When AgAlF6Sr in P-31c is calculated with DFT (r2SCAN), the elastic tensor component C11 is 111 GPa, the elastic tensor component C12 is 78.2 GPa, the elastic tensor component C13 is 48.3 GPa, the elastic tensor component C33 is 57.2 GPa, the elastic tensor component C44 is 35.6 GPa and the elastic tensor component C15 is 7.3 GPa.
When C16H4F10N4 in P-1 is calculated with r²SCAN+rVV10, the E_f is -0.65 eV per atom.
We ran DFT (r2SCAN) on Ge3Ta3Ti2 in P6_3/mcm and found that its Ge 4p electron count per atom (filled states) is 3.1 and its Ge 4p-band center vs. EF (occupied states) is -3.73 eV.
When NaBC4O8 in Cmcm is calculated with DFT (r2SCAN), the splitting of the top two valence bands is 0.00 eV.